Compound & System & Functional & Remark & Result \\
\hline
Ru(C2H5)Cp(CO)2 adsorbed on Ru(0001) precovered with 7.5 NH per nm² & 1.59 nm² cell & RPBE//rev-vdW-DF2 & the same calculation in rev-vdW-DF2 missed its lab check on clean surfaces & adsorption energy E$_{ads}$ (negative = bound) 1.15 eV; coverage-induced change in adsorption energy from the clean surface (positive if weaker) 1.49 eV \\
AlMe3 adsorbed on α-cristobalite SiO2(101) with 4.9 Si-CH3 per nm² & non-dissociative adsorption, θ = 0.61 nm⁻² & RPA+rSE@PBEsol//r2SCAN+rVV10 & not checked against measurements; counts from the monomer, though the vapour can be largely dimers & adsorption energy (negative if bound) -0.38 eV \\
Mo(NtBu)2(NMe2)2 adsorbed on W(110), with half a layer of O in threefold hollows (2×1) & non-dissociative adsorption, θ = 0.59 nm⁻² & rev-vdW-DF2 & not checked against measurements & adsorption energy (negative if bound) -1.81 eV \\
ZnMe2 adsorbed on amorphous Al2O3 with 7.2 OH per nm² & non-dissociative adsorption, θ = 0.90 nm⁻² & RPBE-D3//r2SCAN+rVV10 & not checked against measurements; one small patch, and a learned potential made the glass; the surface is metastable, as it has a lower form & adsorption energy (negative if bound) -0.78 eV \\